First-principles data

We ran rev-vdW-DF2 on substitutional C on the Te sublattice next to an adjacent V_Te in the same Te sublayer of unsupported monolayer 2H-MoTe2 (remark: not checked against measurements) and found that its association energy for neutral pair from neutral constituents (isolated defects minus complex) is 0.04 eV.
When the adjacent Nb_W–F_Se complex in free-standing monolayer 2H-WSe2 is calculated with r2SCAN+rVV10 (remark: not checked against measurements), the association energy for neutral pair from neutral constituents (isolated defects minus complex) is 1.60 eV.